NbPt$_{2}$ (I4/mmm, no. 139)
functional: r2SCAN-L
density of states within about 0.2 eV of the Fermi level: 0.476 states/eV per atom
mean Fermi velocity: 4.699 10⁵ m/s